Simulation summary

compound; space group; system; functional; ΔEf [eV/atom]; experimental value
Ag₂SeSnTe₂; Cmc2₁, no. 36; -; r2SCAN+rVV10; -0.15; -
Sb₄SeTe₂; R-3m, no. 166; -; r²SCAN; -0.13; -
CrNi12Zn3; P4/mmm; -; r²SCAN; -0.08; -
CuNaO; I4/mmm, no. 139; -; HSE06; -1.04; -
Ge₂I₆Pb; R-3, no. 148; -; r2SCAN+rVV10; -0.44; -
CaIn2P2; P63/mmc; -; r2SCAN+rVV10; -0.77; -
InS₃Y; P2₁2₁2₁, no. 19; -; r²SCAN; -1.54; -
LuNb2B4; Immm; -; r²SCAN; -0.78; -
CNTi₂; P4/mmm, no. 123; -; PBEsol; -1.45; -
Cr₈MgO₄₈Sc₇Te₈; P-1, no. 2; -; r2SCAN+U; -2.27; -
Ga₂InTe₃; C2/m, no. 12; -; vdW-DF3-opt2; -0.30; -
Bi₂SrTe₄; Pnma, no. 62; -; r²SCAN; -0.73; -
Sr7Mn4SnSb4O24; P1; -; HSE06; -2.15; -
As₃Ba₃Ga; Cmce, no. 64; -; r2SCAN+rVV10; -1.24; -
Hf₃In₃Ir₂; P-62m, no. 189; -; r²SCAN; -0.70; -
CaFeO₆Si₂; C2/c, no. 15; -; r2SCAN+U; -2.93; formation enthalpy = -2838 kJ/mol, or -2.9413 eV/atom (hedenbergite, 298 K)
B₃HfMn; Cmcm, no. 63; ISPIN = 1; r²SCAN; -0.61; -
BCMg; P-6m2, no. 187; ISPIN = 1; r²SCAN; -0.01; -
Ba₂La₂Se₅; Pnma, no. 62; -; r²SCAN; -2.33; -
La2MgNiO6; R-3; -; r²SCAN; -2.83; -
Ba₁₈CdO₅₄Sr₃₅; P1, no. 1; -; r²SCAN; -2.85; -
AgCCsO₃; Ibca, no. 73; -; r2SCAN+rVV10; -1.43; -
Eu₂GeIn; Pbcm, no. 57; -; r2SCAN+rVV10; -0.71; -
Si₄TaZr₅; P4/m, no. 83; -; r²SCAN; -0.90; -
AsO₁₆P₃Sb₄; Cm, no. 8; -; vdW-DF-cx; -1.77; -
CuHg2GaSe4; I-42m; -; r²SCAN; -0.40; -
Au3Pb2; P-3m1; -; r2SCAN+rVV10; 0.00; -
trigonal GeSb₄Te₇; -; ISPIN = 1; r2SCAN+rVV10; -0.12; GeSb4Te7 (layered tetradymite-like, P-3m1): formation enthalpy = -135.32 kJ/mol, or -0.11687 eV/atom (298 K, silver-saturated, extrapolated from 455-505 K, EMF of galvanic cells)
O₇Sc₂Si₂; P-1, no. 2; -; r²SCAN; -3.37; -
Ba₂Nb₄O₁₈Ti₃; P2₁/c, no. 14; -; r2SCAN+U; -3.25; -
As₃DyNi₄; P4/mmm, no. 123; -; r²SCAN; -0.59; -
Ba₅N₆Ti₂; P-1, no. 2; -; r²SCAN; -1.24; -